Computed values

monoclinic HfO2 [P21/c], complex of a substitutional Ta impurity at the Hf site and a substitutional Sn impurity at the Hf site, total magnetic moment 1 μB for q = -2 and 2 μB for q = -3 / DD-r2SCAN (remark: the pair isn't bound at some charges; the host also self-traps holes; such values missed their lab check) / 0 K emission peak width (FWHM) for capture of a VBM hole by the -3 charge state 0.52 eV
m-ZrO2, substitutional Pb impurity at the Zr site, total magnetic moment 1 μB for q = -1 and 0 μB for q = -2 / r²SCAN (remark: one charge is never the lowest (negative U); the host also self-traps holes; such values missed their lab check) / 0 K emission peak width (FWHM) for capture of a VBM hole by the -2 charge state 0.51 eV
β-Si3N4, complex of an interstitial H atom and a missing Si atom, M_tot = 0 μ_B at q = -1, M_tot = 1 μ_B at q = -2, metastable state at q = -1 / HISS (remark: one charge is never the lowest (negative U); such values missed their lab check) / emission FWHM at 0 K for electron capture in charge state -1 0.66 eV / 0 K emission peak width (FWHM) for capture of a VBM hole by the -2 charge state 0.63 eV